DFT results

Task: estimate the PBE result for the (001) face of monoclinic LiScTe$_4$ (P2$_1$/c, no. 14) (7.0-Å-thick slab) (remark: doubtful: it includes the strain energy of another functional's geometry).
Answer: surface energy 0.1 J/m2

Q: What does PW91 give for the (111) face of cubic Co$_3$Cu (Pm$\bar{3}$m, no. 221) (4.1-Å-thick slab) (remark: doubtful: it includes the strain energy of another functional's geometry)?
A: The surface energy is 1.8 J/m2.

Q: What does PBEsol give for the (0001) face of hexagonal MoRu$_3$ (P6$_3$/mmc, no. 194) (8.6-Å-thick slab)?
A: The surface energy is 2.8 J/m2.

Q: What does LDA give for the (11$\bar{2}$0) face of trigonal In$_2$GaAsSb$_2$ (P3m1, no. 156) (6.7-Å-thick slab) (remark: doubtful: it includes the strain energy of another functional's geometry)?
A: The surface energy is 0.6 J/m2.

Q: What does MACE-MPA-0 (machine-learned potential) give for the (100) surface of In2GaPAs2 (Imm2) (6.3 Å film)?
A: The surface energy is 0.5 J/m2.

Q: What does PBEsol give for the (010) face of monoclinic In$_2$SbBi (P2$_1$/m, no. 11) (7.2-Å-thick slab)?
A: The surface energy is 0.5 J/m2.

Q: What does PBE give for the (10$\bar{1}$0) face of trigonal Ti$_4$Al$_2$CN (P$\bar{3}$m1, no. 164) (13.1-Å-thick slab)?
A: The surface energy is 2.5 J/m2.

Task: estimate the PET-OMAD-S (machine-learned potential) result for the (001) face of FeSi-type rhodium monogermanide (12.1-Å-thick slab).
Answer: surface energy 1.3 J/m2

Q: What does PBE give for the (111) face of alpha-AuTi$_3$ (Pm$\bar{3}$m, no. 221) (13.9-Å-thick slab)?
A: The surface energy is 1.8 J/m2.

Q: What does PBE give for the (11-20) surface of SiC (P3m1) (7.7 Å film) (remark: doubtful: it includes the strain energy of another functional's geometry)?
A: The surface energy is 2.6 J/m2.
In the lab, SiC (hexagonal, P63mc) shows a mean surface energy of 3 J/m².

Q: What does r2SCAN+rVV10 give for the (001) face of orthorhombic CoWP (Pnma, no. 62) (10.0-Å-thick slab) (remark: doubtful: it includes the strain energy of another functional's geometry)?
A: The surface energy is 2.9 J/m2.

Q: What does revPBE give for the (100) face of β-tin-type indium monoantimonide (17.9-Å-thick slab) (remark: doubtful: it includes the strain energy of another functional's geometry)?
A: The surface energy is 0.2 J/m2.

Q: What does PBEsol give for the (010) face of monoclinic BaPbSn$_2$S$_4$ (C2/m, no. 12) (8.4-Å-thick slab)?
A: The surface energy is 0.3 J/m2.

Task: estimate the LDA result for the (010) face of monoclinic Pt$_2$NiCd (C2/m, no. 12) (6.9-Å-thick slab).
Answer: surface energy 2.1 J/m2

Q: What does MEAM (force field) give for the (11$\bar{2}$0) face of trigonal Fe$_3$Co$_2$Ni (P$\bar{3}$m1, no. 164) (4.0-Å-thick slab)?
A: The surface energy is 2.1 J/m2.

Q: What does PBEsol give for the (100) face of orthorhombic GaAl$_4$As$_5$ (Imm2, no. 44) (4.1-Å-thick slab) (remark: doubtful: it includes the strain energy of another functional's geometry)?
A: The surface energy is 0.7 J/m2.

Task: estimate the MACE-MPA-0 (machine-learned potential) result for the (111) face of cubic gold (Au) (Fm$\bar{3}$m, no. 225) (11.8-Å-thick slab).
Answer: surface energy 0.7 J/m2
Experiment gives Au (Fm-3m) a mean surface energy of 1.35 J/m² (solid-vapor).

Task: estimate the r2SCAN result for the (001) face of rock-salt lead monoselenide (Fm$\bar{3}$m, no. 225) (6.2-Å-thick slab).
Answer: surface energy 0.2 J/m2

Task: estimate the PET-MAD-S 1.6 (machine-learned potential) result for the (100) face of orthorhombic RbNaLi$_2$O$_2$ (Pmn2$_1$, no. 31) (5.2-Å-thick slab).
Answer: surface energy 0.5 J/m2

Q: What does SevenNet-0 (machine-learned potential) give for the (100) surface of Ni2GeSi (Pmn21) (10.2 Å film)?
A: The surface energy is 1.3 J/m2.

Task: estimate the MACE-MPA-0 (machine-learned potential) result for the (0001) face of omega-hafnium metal (10.1-Å-thick slab).
Answer: surface energy 1.9 J/m2

Task: estimate the PBE+D3 result for the (11$\bar{2}$0) face of rhombohedral CdHgSSe (R3m, no. 160) (8.6-Å-thick slab).
Answer: surface energy 0.4 J/m2

Q: What does optB88-vdW give for the (100) face of orthorhombic RuC$_2$ (Pmmn, no. 59) (3.8-Å-thick slab) (remark: doubtful: it includes the strain energy of another functional's geometry)?
A: The surface energy is 3.5 J/m2.

Q: What does rVV10 give for the (100) face of monoclinic NbWGe$_2$Si$_2$ (C2/m, no. 12) (16.3-Å-thick slab) (remark: doubtful: it includes the strain energy of another functional's geometry)?
A: The surface energy is 1.7 J/m2.